Calculated properties

According to GGA-PBEsol, La$_{10}$Sn$_4$O$_3$ (space group I4/mmm, no. 139) has a net magnetization of 0.0 Bohr magnetons per atom.
According to r²SCAN+U, Y2W2O7 (space group C2/m) (remark: the magnetic order is undecided) has a net magnetization of 0.0 Bohr magnetons per atom.
According to r²SCAN, FeCoB$_2$ (space group Pmc2$_1$, no. 26) (remark: the magnetic order is undecided) has a net magnetization of 0.0 Bohr magnetons per atom.
At the HSE level, beta-NaFeO2-type MgSiN$_2$ shows a net magnetization of 0.0 Bohr magnetons per atom.
At the r²SCAN level, Sc$_4$AsSe$_3$ (space group I4/mmm, no. 139) shows a net magnetization of 0.0 Bohr magnetons per atom.
At the r²SCAN level, Mn$_7$SnN$_2$ (space group P4/mmm, no. 123) shows a net magnetization of 0.3 Bohr magnetons per atom.
At the r²SCAN level, MgSiAsP (space group Cc, no. 9) shows a net magnetization of 0.0 Bohr magnetons per atom.
At the r²SCAN+U level, Li2Mn3(BO3)3 (space group P-1) shows a net magnetization of 0.0 Bohr magnetons per atom.
At the r²SCAN level, Rb$_2$Ce$_3$O$_6$ (space group C2/m, no. 12) (remark: the magnetic order is undecided) shows a net magnetization of 0.2 Bohr magnetons per atom.
At the r²SCAN+rVV10 level, K$_3$BiAs$_6$Se$_{12}$ (space group P$\bar{3}$, no. 147) shows a net magnetization of 0.0 Bohr magnetons per atom.
According to r²SCAN+rVV10, Tl2BiSbTe4 (space group P2/m) has a net magnetization of 0.0 Bohr magnetons per atom.
According to r²SCAN+rVV10, Pr$_3$O$_4$Br (space group Cmcm, no. 63) (remark: 4f moments left out) has a net magnetization of 0.0 Bohr magnetons per atom.
According to r²SCAN+rVV10, Ba2MgAs2 (space group Ibam) has a net magnetization of 0.0 Bohr magnetons per atom.
At the r²SCAN+D4 level, AlSe (space group R3m) shows a net magnetization of 0.0 Bohr magnetons per atom.
At the HSE level, inverse spinel Mg$_2$SnO$_4$ (space group Imma, no. 74) shows a net magnetization of 0.0 Bohr magnetons per atom.
According to r²SCAN, LaThPb$_6$ (space group P4/mmm, no. 123) has a net magnetization of 0.0 Bohr magnetons per atom.
At the r²SCANh level, Zn$_4$O(AsO$_4$)$_2$ (space group P2$_1$/c, no. 14) shows a net magnetization of 0.0 Bohr magnetons per atom.
At the r²SCAN level, HfMoTc2 (space group Fm-3m) shows a net magnetization of 0.0 Bohr magnetons per atom.
According to r²SCAN, Y$_2$Ir$_2$In (space group P4/mbm, no. 127) has a net magnetization of 0.0 Bohr magnetons per atom.
According to r²SCAN+rVV10, HoRh3Ge7 (space group R-3c) (remark: 4f moments left out) has a net magnetization of 0.0 Bohr magnetons per atom.
At the r²SCAN+rVV10 level, CrSF (space group Pmmn, no. 59) (remark: the magnetic order is undecided) shows a net magnetization of 0.0 Bohr magnetons per atom.
According to r²SCAN+rVV10, Sc$_5$Sb$_4$Se (space group R$\bar{3}$m, no. 166) has a net magnetization of 0.0 Bohr magnetons per atom.
According to r²SCAN+rVV10, Ag$_2$BiCuSe$_4$ (space group I$\bar{4}$, no. 82) has a net magnetization of 0.0 Bohr magnetons per atom.
At the r²SCAN level, Tb$_2$Mg$_3$Ni$_2$ (space group Cmmm, no. 65) (remark: 4f moments left out) shows a net magnetization of 0.0 Bohr magnetons per atom.
At the r²SCAN+rVV10 level, La$_3$AlSi$_2$ (space group Cmcm, no. 63) shows a net magnetization of 0.0 Bohr magnetons per atom.
According to r²SCAN+rVV10, bixbyite In$_2$O$_3$ has a net magnetization of 0.0 Bohr magnetons per atom.
At the HSE level, Ag$_2$MgGeSe$_4$ (space group I$\bar{4}$, no. 82) shows a net magnetization of 0.0 Bohr magnetons per atom.
At the r²SCAN level, Mg$_3$InN (space group Pm$\bar{3}$m, no. 221) shows a net magnetization of 0.0 Bohr magnetons per atom.
At the r²SCANh level, SrMg$_2$Al$_2$N$_4$ (space group Cm, no. 8) shows a net magnetization of 0.0 Bohr magnetons per atom.
According to HSEsol, B3 BeTe has a net magnetization of 0.0 Bohr magnetons per atom.
At the r²SCAN level, Mo$_3$NiB$_3$ (space group Cmcm, no. 63) shows a net magnetization of 0.0 Bohr magnetons per atom.
At the rev-vdW-DF2 level, LuNbN2 (space group P63/mmc) shows a net magnetization of 0.0 Bohr magnetons per atom.